## SnZn3O4 in Cm
GGA-PBEsol results
formation energy: -1.30 eV/atom